Sc2CI2 (R-3m), started as R-3m / HSE06+D3 / mean atomic volume 23.3 Å3/atom
KDyTe2 (R-3m) / DFT (PBEsol) / D_calc 5.510 g cm⁻³ / avg. NN distance rNN 3.173 angstrom / a-axis lattice constant 4.418 angstrom / lattice constant c 24.43 angstrom / mean Dy-site bond distance (CN = 6) 3.072 angstrom
Cs2SnCl4I2 (I4/mmm) / HSEsol / calculated Eg^dir 2.255 eV
Hg3Zn2S5 (R3m) / hybrid DFT (HSE06) / mean atomic volume 23.5 Å3/atom
CaMgAg2Au3 (C2) / hybrid DFT (HSE06) / mean atomic volume 19.9 Å3/atom
TiNiAl (P6_3/mmc) / hybrid DFT (HSE06) / calculated VBM–CBM gap 0.00 eV
Hf3FeIr2 (P4/mmm), same cell size and shape as Hf3FeCo2 / DFT (PBEsol) / electronic DOS in a window of about ±0.2 eV centered on the Fermi energy 0.822 states/eV per atom / degree of spin polarisation around EF 13.55 % / maximum atom-resolved spin moment 0.830 μ_B
RbTlSc2S4 (P-6m2) / DFT (PBEsol) / calculated VBM–CBM gap 1.21 eV
cadmium diarsenide (I4_122), biaxial ε∥ = +1.6%, (100) plane / HSEsol / calculated VBM–CBM gap 0.70 eV [measured: unstrained CdAs2 (I4122): band gap 1.0 eV (298 K)]
Pt3Au3NiSn (Amm2) / DFT (r2SCAN) / E_form -0.07 eV atom⁻¹
Y2Sc2InN5 (Imm2) / SCAN+rVV10 / median photon energy hν for optical transitions 5.319 eV
Mn4CoPtNi4 (P4/m), biaxial ε∥ = +3%, (001) plane / v2-sregTM (remark: not the ground state) / electronic DOS in a window of about ±0.2 eV centered on the Fermi energy 0.739 states/eV per atom / degree of spin polarisation around EF 7.16 % / maximum atom-resolved spin moment 3.359 μ_B
UAu2Ge2 (I4/mmm) / SevenNet-0 (machine-learned potential) (remark: not the ground state) / lowest zone-centre optic mode frequency (negative when imaginary) 17.14 cm-1
Bi2S2Se (R-3m) / PET-OMAD-S+D3(BJ) (machine-learned potential) / E_form -0.45 eV atom⁻¹
MgAu2SnSe4 (I-4) / TASK / calculated VBM–CBM gap 0.22 eV
SrGaSiH (P3m1), biaxial ε∥ = +1.2%, (10-10) plane / evGW0@r2SCAN / calculated VBM–CBM gap 1.07 eV